{"compound": "monoclinic HfTa2Te6", "space_group": "C2/m", "method": "r²SCAN+rVV10", "compression modulus [GPa]": 33}
{"compound": "tetragonal Mn6RuRh", "space_group": "P4/mmm", "method": "r²SCAN", "compression modulus [GPa]": 125}
{"compound": "orthorhombic Sr7In3N2", "space_group": "Cmmm", "method": "GGA-PBEsol", "compression modulus [GPa]": 37}
{"compound": "hexagonal SrP", "space_group": "P-62m", "method": "r²SCAN", "compression modulus [GPa]": 48}